Calculated properties

Yb6NbO12 (space group R-3), on the lattice of Y6NbO12 by HSE06 hybrid DFT -> calculated band gap 0.00 eV
orthorhombic RhCu$_5$ (space group Cmmm) by r2SCAN+SOC -> volume 11.9 Å³/atom
rhombohedral Ta$_2$WB$_6$ (space group R$\bar{3}$m) by PET-OMat-S (machine-learned potential) -> volume 9.1 Å³/atom
monoclinic In$_2$Sb (space group C2/m) by SG4 -> density of states within about 0.2 eV of the Fermi level 0.499 states/eV per atom
monoclinic Sr$_4$Mg$_4$Si$_3$Ge (space group Pm) by DFT (PBEsol) -> shear modulus (Hill average) 34.98 GPa, Young's modulus (Hill average) 83.72 GPa, highest zone-centre vibration of the computed cell 271.5 cm⁻¹, energy of mixing from SrMgSi and SrMgGe in the Pnma structure 0.077 meV/atom, Poisson's ratio (Hill average) 0.197, longitudinal speed of sound in a polycrystal 5.236 km/s
AgInGa4TeS3Se4 (space group Cm) by GW (G0W0 from r2SCAN) -> calculated band gap 1.57 eV
rhombohedral CsPS$_2$ (space group R$\bar{3}$m) by MACE-MPA-0 (machine-learned potential) -> formation energy -0.25 eV/atom
monoclinic RbKZnSn (space group P2$_1$/m), +2.4% biaxial strain in the (001) plane by HSE06 hybrid DFT -> volume 39.1 Å³/atom